Calculated properties

crystal	symmetry	system	functional	remark	result	observed
Se4SnV	-	ultrathin sheet	DFT-HSE06	doubtful: this k-mesh is coarse for a metal	work function 5.58 eV	-
C7Gd2Lu2	P21/c	-	PBE+U	-	formation energy -0.26 eV/atom	-
AgBiF4	Cmmm	-	DFT-PBE	doubtful	hole mass (harmonic mean over directions) 3.819 m_e	-
Al4CuRu	P4/mmm	+6.75% shear strain between [100] and [001]	PET-OMAD-S (machine-learned potential)	-	energy relative to the unstrained cell 12.20 meV/atom; shear stress 3.615 GPa	-
AgNb	R-3m	-	DFT-r2SCAN	-	density of states within about 0.2 eV of the Fermi level 0.829 states/eV per atom; mean Fermi velocity 6.114 10⁵ m/s; energy relative to the Pmma structure 18.92 meV/atom	-
AlGa2InO6	R3	+2.4% biaxial strain in the (0001) plane	DFT-PBE	doubtful	hole mass (harmonic mean over directions) 1.719 m_e	-
cadmium telluride	P63/mmc	-	DFT (LDA)	-	bulk modulus 64 GPa	CdTe (cubic ZnS type, F-43m): bulk modulus 42 GPa (mean cation polyhedral modulus, equals crystal's by symmetry)
Cd3Se4Zn	I-42m	-2.4% uniaxial strain along [110]	DFT-HSE06	-	calculated band gap 1.49 eV	-
HfNb3O8	Pmmm	+1.6% biaxial strain in the (001) plane	MACE-MPA-0 (machine-learned potential)	-	energy relative to the unstrained cell 7.800 meV/atom; mean in-plane stress, positive in tension 6.114 GPa	-
Cd3Se2Te2Zn	Cmm2	+1.5% uniaxial strain along [010]	GLLB-SC	-	electron effective mass 0.10 m_e	-
CN3NbW3	Cm	-	MACE-MPA-0 (machine-learned potential)	-	lowest optical phonon at the zone centre (negative if imaginary) 118.6 cm⁻¹	-
Al2Cu5Ni	R-3m	-2% biaxial strain in the (11-20) plane	WC	-	volume 11.6 Å³/atom	-
CoIrAl2	Fm-3m	-	DFT-PBE	-	density 9.900 g/cm³; mean distance to the nearest neighbour 2.552 Å; lattice constant a 5.894 Å; mean distance from the Co site to its 8 nearest neighbours 2.552 Å	-
Mg3S4Zn	Pm-3m	-	DFT-PBEsol	-	volume 17.0 Å³/atom	-
Al6Cu2NiRu3	Cmmm	-1.2% uniaxial strain along [010]	DFT-r2SCAN	-	longest distance from Ru to its first shell of neighbours 3.018 Å; mean transverse strain 0.291 %	-
Ge3N8Sn3	Pm	-	DFT-PBEsol	-	volume 14.3 Å³/atom	-